Computed values

With hybrid DFT (HSE06), we obtain for Os_Mo point defect in suspended monolayer 2H-MoTe₂ (remark: a hybrid suits the metal reservoir poorly; not checked against measurements) a formation enthalpy of the neutral defect with respect to hcp Os and bcc Mo of 1.66 eV.
With rev-vdW-DF2, we obtain for an adatom of Mo on free-standing monolayer phosphorene (remark: the same atoms are lower as another defect; not checked against measurements) a formation enthalpy of the neutral defect with respect to bcc Mo of 2.86 eV.
Calculations on a vacancy of Sn in free-standing monolayer 1T-SnSe2 with r²SCAN+rVV10 (remark: the same atoms are lower as another defect; depends on the cell's size; not checked against measurements) yield a neutral defect formation energy (α-tin reference) of 3.60 eV, a defect formation energy in the neutral charge state, Sn-rich limit of 3.60 eV and a defect formation energy in the neutral charge state, Se-rich limit of 2.49 eV.
With rev-vdW-DF2, we obtain for Sc_W point defect in suspended monolayer 2H-WS₂ (remark: a lower bound, as the guest's own compounds aren't counted; not checked against measurements) an E_f(q = 0), W-rich, μ_Sc = μ(hcp Sc) of 0.19 eV and an E_f(q = 0), S-rich, μ_Sc = μ(hcp Sc) of -2.30 eV.
With rev-vdW-DF2, we obtain for interstitial Se inside the layer in free-standing monolayer GaSe (remark: not checked against measurements) an E_f(q = 0), referenced to bulk Se of 0.67 eV, a defect formation energy in the neutral charge state, Ga-rich limit of 1.72 eV and a defect formation energy in the neutral charge state, Se-rich limit of 0.67 eV.
Calculations on O_ad on free-standing puckered single-layer GeSe with rev-vdW-DF2 (remark: the same atoms are lower as another defect; not checked against measurements) yield a formation energy for charge state q = 0, with O₂ gas as the source of -0.95 eV.
Calculations on an adatom of Au on the Se face on free-standing monolayer MoSSe (Janus 2H) with hybrid DFT (HSE06) (remark: not checked against measurements) yield a formation energy of the neutral defect relative to bulk fcc Au of 2.47 eV.
With hybrid DFT (HSE06), we obtain for nitrogen on the boron site in freestanding monolayer h-BN (remark: not checked against measurements) a neutral formation energy with elemental references N₂ gas and α-boron of 6.79 eV, a defect formation energy in the neutral charge state, B-rich limit of 9.46 eV and a defect formation energy in the neutral charge state, N-rich limit of 4.12 eV.
With hybrid DFT (HSE06), we obtain for Cl on Se's site in free-standing monolayer 2H-WSe2 (remark: a lower bound, as the guest's own compounds aren't counted; not checked against measurements) a neutral dopant formation energy in W-rich conditions with Cl₂(g) as the Cl reference of 0.51 eV and a neutral dopant formation energy in Se-rich conditions with Cl₂(g) as the Cl reference of 1.49 eV.
With rev-vdW-DF2, we obtain for 2H-MoS₂ (monolayer, free-standing), defect: V_S (remark: not checked against measurements) a neutral defect formation energy (α-sulfur reference) of 2.83 eV, a defect formation energy in the neutral charge state, Mo-rich limit of 1.49 eV and a defect formation energy in the neutral charge state, S-rich limit of 2.83 eV.
Calculations on Cu on Se's site in free-standing monolayer 2H-MoSe2 with r²SCAN+rVV10 (remark: not checked against measurements) yield a formation energy when neutral (from fcc Cu and solid Se) of 3.57 eV.
With hybrid DFT (HSE06), we obtain for free-standing 1T-SnS₂ monolayer with Te at the S site (remark: a lower bound, as the guest's own compounds aren't counted; not checked against measurements) a ΔHf(q = 0), Sn-rich, Te referenced to its elemental solid of 0.02 eV and a ΔHf(q = 0), S-rich, Te referenced to its elemental solid of 0.70 eV.
Calculations on BiOCl (monolayer, free-standing), defect: V_O with r²SCAN+rVV10 (remark: not checked against measurements) yield a formation energy for charge state q = 0, with O₂ gas as the source of 4.26 eV.
With rev-vdW-DF2, we obtain for free-standing 1T-PtS₂ monolayer with Te at the S site (remark: not checked against measurements) a formation energy of the neutral defect relative to solid Te and α-S of 0.33 eV.
Calculations on I on Se's site in free-standing monolayer 1T-PtSe2 with rev-vdW-DF2 (remark: not checked against measurements) yield an E_f (q = 0) vs. solid I and solid Se of 1.05 eV.
Calculations on free-standing 1T-HfS₂ monolayer with S at the Hf site with rev-vdW-DF2 (remark: not checked against measurements) yield a formation energy when neutral (from α-S and hcp Hf) of 6.29 eV, a defect formation energy in the neutral charge state, Hf-rich limit of 8.64 eV and a defect formation energy in the neutral charge state, S-rich limit of 1.57 eV.
With rev-vdW-DF2, we obtain for Si on Ga's site in free-standing monolayer GaS (remark: a lower bound, as the guest's own compounds aren't counted; not checked against measurements) an E^f(q = 0) at the Ga-rich limit, Si chemical potential set by bulk Si in the diamond structure of 1.86 eV and an E^f(q = 0) at the S-rich limit, Si chemical potential set by bulk Si in the diamond structure of 0.58 eV.
Calculations on free-standing 1T-ZrSe₂ monolayer with Cl at the Se site with rev-vdW-DF2 (remark: depends on the cell's size; a lower bound, as the guest's own compounds aren't counted; not checked against measurements) yield a neutral dopant formation energy in Zr-rich conditions with Cl₂(g) as the Cl reference of -2.95 eV and a neutral dopant formation energy in Se-rich conditions with Cl₂(g) as the Cl reference of -1.00 eV.
Calculations on Te on Se's site in free-standing monolayer InSe with r²SCAN+rVV10 (remark: a lower bound, as the guest's own compounds aren't counted; not checked against measurements) yield a ΔHf(q = 0), In-rich, Te referenced to its elemental solid of -0.70 eV and a ΔHf(q = 0), Se-rich, Te referenced to its elemental solid of 0.50 eV.
With rev-vdW-DF2, we obtain for substitutional Sn on the S site in a freestanding pentagonal PdS₂ monolayer (remark: depends on the cell's size; a lower bound, as the guest's own compounds aren't counted; not checked against measurements) an uncharged-defect formation energy (S-rich, μ_Sn from bulk α-Sn) of 1.03 eV and an uncharged-defect formation energy (Pd-rich, μ_Sn from bulk α-Sn) of 0.74 eV.
Calculations on an adatom of Bi on free-standing monolayer PdSe2 (pentagonal) with r²SCAN+rVV10 (remark: not checked against measurements) yield an E_f(q = 0), referenced to bulk Bi of 0.90 eV.